Crystal & Space group & System & Functional & Remark & Result \\
\hline
ZnCr2O4 & Fd-3m & (311) surface & r²SCAN+U & may be polar & surface energy γ 2.0 J m⁻² \\
MgBeSn$_2$P$_4$ & #82 & Li interstitial defect & a hydrogen-like model (on r²SCAN's band mass) & a hydrogen-like estimate & donor level below the CBM 0.03 eV; trap depth of the deepest defect level, relative to the nearest band edge 0.03 eV \\
ZrRh2Si2 & I4/mmm & (116) surface & DFT-r2SCAN & - & electron work function 4.4 eV \\
Sc2PbP & R-3m & - & r²SCAN+rVV10 & - & mass density 6.19 g/cm^3; energy above the lowest-energy combination of other phases -4 meV/atom; atomisation energy per atom 4.91 eV/atom; DOS at the Fermi level 0.35 per eV per atom \\
C11b NbSi2 & I4/mmm & (110) surface & RPBE & - & E$_{ad}$ of O using RPBE -0.85 eV; E$_{ad}$ of C using RPBE 1.45 eV; RPBE adsorption energy difference E$_{ads}$(C) − E$_{ads}$(O) 2.30 eV \\
ordered ZnGeSb$_{0.5}$P$_{1.5}$ & #5 & - & DFT-r2SCAN & - & net magnetization 0.0 μB/atom \\
(021)-oriented ScPtZn$_2$ surface & #59 & - & DFT-r2SCAN & - & electron work function 4.2 eV \\
monoclinic Ga$_2$S$_3$ & - & - & r²SCAN+rVV10 & - & shear modulus μ 28 GPa; tensile modulus 69 GPa \\